First-principles data

2H-InAs, (10-10)-oriented surface, film 3.7 angstroms in thickness by PBEsol+D3 → valence band maximum below the vacuum level 4.97 eV; vs experiment: InAs (F-43m): ionisation energy = 5.31 eV (photothreshold)
trigonal ReNbSi (space group P31m), neutral Re vacancy, calculated in a cell of 27 atoms by GGA-PBEsol → mean radial displacement of the defect's first coordination shell (positive outward) -0.178 Å, largest displacement of a host atom 0.369 Å
InAl2GaAsPSb2 (space group Cm) by PBE+D3 → ΔEf -0.25 eV per atom
trigonal HfSiC2 (space group P3m1) by GGA-PBEsol → elastic stiffness coefficient c13 106.0 GPa, elastic stiffness coefficient c33 374.4 GPa, elastic stiffness coefficient c44 8.54 GPa, νH 0.387
AuInSn2, (110) film, about 7 Å thick (on the ordered crystal's own axes), with Pd for the outermost In by WC → E_vac − EF 4.29 eV
AlNi, thin (110)-oriented layer, ≈12-Å-thick layer by AM05 → electronic density of states near the Fermi level (within about 0.2 eV) 0.495 states/eV per atom
half-Heusler BiPtY, substitutional Co on the Pt site, 1 of 8 replaced by r²SCAN (remark: doubtful) → substitution energy 2.35 eV
MgZn2S3 (space group R3m), (11-20) surface, 7.7 Å film by GGA-PBE (remark: doubtful: it includes the strain energy of another functional's geometry) → specific surface energy 0.41 J/m2